First-principles data

DLPNO-CCSD(T)/CBS//B3LYP-D4 plus ωB97M-V/SMD solvation predicts that the aqueous-phase reaction between H2O2 and Hf(OH)3(NHHfF3) forming HfF3(OOH) and Hf(OH)3(NH2) (solutes in molecular (undissociated) form, 1 M in pure water, implicit solvation only) (remark: checked against only a few measurements) has a G(products) − G(reactants) at 25 °C of -59.7 kJ mol⁻¹. r2SCAN predicts that an O atom (bonded to 3 Ga at 1.84 to 1.89 Å) in amorphous 1:4:1 indium-gallium-zinc oxide (quenched structure 6, no defects) (remark: such values missed their lab check; a learned potential made the glass) has a ¹⁷O C_Q of 5.82 MHz and an asymmetry parameter η of the electric field gradient tensor of 0.20.